Simulation summary

alpha-quartz silicon(IV) oxide, pair made of a Ge dopant on a Si site and a N dopant on an O site, minimum-energy configuration at every charge state by r²SCAN (remark: not checked against measurements) -> relaxation volume for q = +1, EF at the VBM 4.4 Å^3, relaxation volume of the defect with charge +1, electron chemical potential at the CBM 19.3 Å^3
ClF3 adsorbed on Si(111) with monolayer CH3 termination of the top Si atoms, coverage 0.87 per nm², reacted: split into FCl (unbound), CH3F (with CH3 from the surface, unbound) and F (on Si), 2 Cl-F bonds opened by r2SCAN+rVV10 -> nonlocal dispersion contribution to the adsorption energy -0.07 eV